{"formula": "HfCu5Al", "sg": "P4/mmm", "xc": "HSE12s", "theoretical bandgap [eV]": 0.00}
{"formula": "BaYF5", "sg": "P4/mmm, #123", "xc": "TASK", "theoretical bandgap [eV]": 8.73}
{"formula": "CsSnH", "sg": "Ama2, #40", "case": "[010]–[100] shear strain: +1.5%", "xc": "GW (G0W0 from r2SCAN)", "theoretical bandgap [eV]": 1.47}
{"formula": "PbBe7S5Se3", "sg": "P3m1, #156", "xc": "GAM", "theoretical bandgap [eV]": 0.00}
{"formula": "hexagonal ZrO", "case": "under uniaxial strain of +0.8% in the [1-100] direction", "xc": "r2SCAN meta-GGA", "theoretical bandgap [eV]": 0.00}
{"formula": "3C-AlN", "case": "under an applied pressure of 8 GPa", "xc": "HSE06 hybrid DFT", "theoretical bandgap [eV]": 4.66, "observed": "AlN (zinc blende, F-43m) at ambient pressure: band gap = 5.34 eV (indirect)"}
{"formula": "Sr3STe2", "sg": "P-3m1", "xc": "GW (G0W0 from LDA)", "theoretical bandgap [eV]": 2.78}
{"formula": "CdAlGaSe3Te", "sg": "P1, #1", "case": "+1.5% biaxial strain parallel to (100)", "xc": "SOGGA11-X", "theoretical bandgap [eV]": 4.09}
{"formula": "Ca2OSe", "sg": "I-42d", "xc": "HSE06 hybrid DFT", "theoretical bandgap [eV]": 3.59}
{"formula": "Cd5ZnSSe5", "sg": "R3, #146", "case": "+1% biaxial strain parallel to (0001)", "xc": "HSE12s", "theoretical bandgap [eV]": 1.84}
{"formula": "RbCdBiI6", "sg": "P312, #149", "case": "under an applied pressure of 1.5 GPa", "xc": "DFT-LDA", "theoretical bandgap [eV]": 2.34}
{"formula": "ZrNiCuAl", "sg": "F-43m, #216", "xc": "PBEsol+DMFT", "theoretical bandgap [eV]": 0.00}
{"formula": "RaTe", "sg": "Fm-3m, #225", "xc": "GGA-PBEsol", "theoretical bandgap [eV]": 1.71}
{"formula": "Hf3NbPd8", "sg": "C2/m, #12", "case": "fixed NbV3Pd8 cell", "xc": "HSE06 hybrid DFT", "theoretical bandgap [eV]": 0.00}
{"formula": "Li3Ag3In2Al4Se12", "sg": "I-4, #82", "xc": "HSE06 hybrid DFT", "theoretical bandgap [eV]": 2.57}
{"formula": "Ga3PN2", "sg": "Cmc21, #36", "xc": "GGA-PBEsol", "theoretical bandgap [eV]": 1.79}
{"formula": "Hf4Si2CN", "sg": "P-3m1, #164", "xc": "HSE06 hybrid DFT", "theoretical bandgap [eV]": 0.00}
{"formula": "KLuTe2", "sg": "R-3m, #166", "xc": "AM05", "theoretical bandgap [eV]": 1.21}
{"formula": "C49 TiSi2", "sg": "Cmcm, #63", "xc": "HISS", "theoretical bandgap [eV]": 0.00, "observed": "band gap = 0 eV (C49, metallic, no gap)"}
{"formula": "diamond (C)", "xc": "DD-r2SCANH", "theoretical bandgap [eV]": 5.53, "observed": "band gap = 5.4 eV (diamond, 0 K)"}
{"formula": "BaAuIn3", "sg": "I4mm, #107", "xc": "AM05", "theoretical bandgap [eV]": 0.00}
{"formula": "NbAsS", "sg": "Immm", "case": "+1.5% uniaxial strain along [001]", "xc": "GGA-PBEsol", "theoretical bandgap [eV]": 0.00}
{"formula": "Rb2Li2ThO4", "sg": "C2/m, #12", "case": "+2.25% biaxial strain parallel to (010)", "xc": "DFT-LDA", "theoretical bandgap [eV]": 3.16}
{"formula": "ZrIrCu", "sg": "Cmcm, #63", "case": "under an applied pressure of 20 GPa", "xc": "TM", "theoretical bandgap [eV]": 0.00}
{"formula": "Ta2O5", "sg": "Cmmm, #65", "xc": "PBEsol+D3(BJ)-ATM", "theoretical bandgap [eV]": 2.18, "observed": "Ta2O5 (phase not stated): band gap = 4.0 eV"}
{"formula": "AlSb", "sg": "F-43m", "case": "-1.5% biaxial strain in the (110) plane", "xc": "HSE06 hybrid DFT", "theoretical bandgap [eV]": 1.56, "observed": "unstrained AlSb (zincblende, F-43m): band gap = 1.6 eV (0 K)"}
{"formula": "Mo2RhNi", "sg": "Pmmm, #47", "xc": "HSE06 hybrid DFT", "theoretical bandgap [eV]": 0.00}
{"formula": "SrH2SnO2BrCl", "sg": "Cm, #8", "xc": "HSE06 hybrid DFT", "theoretical bandgap [eV]": 3.68}
{"formula": "LaCu2Ag3", "sg": "P6/mmm, #191", "case": "fixed LaPt2Ag3 cell", "xc": "OFR2", "theoretical bandgap [eV]": 0.00}
{"formula": "Sb2Se2Te", "sg": "Cm", "xc": "HSE06+D3(BJ)", "theoretical bandgap [eV]": 0.52}
{"formula": "CoNi3Si8", "sg": "Pm-3m, #221", "case": "under uniaxial strain of -2.25% in the [110] direction", "xc": "HSE06 hybrid DFT", "theoretical bandgap [eV]": 0.00}
{"formula": "CaMgPt2Al", "sg": "I-4m2", "xc": "HSE06 hybrid DFT", "theoretical bandgap [eV]": 0.00}